HfMn<sub>2</sub>Ga<sub>4</sub> in Immm; SevenNet-0 (machine-learned potential); formation energy -0.14 eV per atom